First-principles data

We ran hybrid DFT (HSE06) on Li3CrMo2O6 (C2/m, #12) (remark: not the ground state; doubtful) and found that its maximum local spin moment is 2.574 Bohr magnetons.

We ran MEAM (force field) on Nb5Fe (P4/mmm, #123) (-0.8% biaxial strain in the (001) plane) and found that its energy difference ΔE with respect to the unstrained lattice is 1.397 meV per atom and its average in-plane stress (σxx + σyy)/2 (tensile > 0) is -1.667 GPa.

We ran rVV10 on YCdNS (R-3m, #166) (on the lattice of YZnNS) and found that its wavenumber of the lowest-lying optical phonon at the Brillouin zone centre (negative if imaginary) is 53.69 cm^-1.

We ran r²SCAN+D3(BJ) on Al3VO4Cl4 (Fmm2, #42) (on the lattice of Sc3VO4Cl4) and found that its mean nearest-neighbour (NN) spacing is 2.105 Å and its Al-site bond length averaged over the 4 nearest neighbours is 1.996 Å.

When LiSrP (P63/mmc, #194) is calculated with DFT (PBEsol), the median optical excitation energy is 3.436 eV.

When LiVTe2 (P63/mmc, #194) (+2% biaxial strain in the (0001) plane) is calculated with DFT-LDA, the wavenumber of the lowest-lying optical phonon at the Brillouin zone centre (negative if imaginary) is 39.63 cm^-1.

We ran rev-vdW-DF2 on Sr2Rh3Sn (R-3m, #166) and found that its density of states within about 0.2 eV of the Fermi energy is 0.592 states/eV per atom.

We ran PET-OMat-S (machine-learned potential) on CuPt2Zn (I-4m2, #119) and found that its formation enthalpy is -0.27 eV/atom.

When ordered CuAl0.5In0.5W2O8 (C2, #5) is calculated with hybrid DFT (HSE06), the highest zone-center phonon frequency of the computed cell is 937.8 cm^-1 and the mixing energy relative to CuInW2O8 and CuAlW2O8 in the C2/c structure is 11.14 meV per atom.

When SnGeSi4 (P3m1, #156) (at 2 GPa) is calculated with DFT (r2SCAN), the volume change is -2.362 %.

We ran r²SCAN+rVV10 on PtTe5 (Cmmm, #65) and found that its wavenumber of the lowest-lying optical phonon at the Brillouin zone centre (negative if imaginary) is 40.26 cm^-1.

We ran HSEsol on LaPtSi (I41md, #109) (remark: without LO-TO splitting) and found that its highest Γ-point phonon frequency is 336 cm^-1.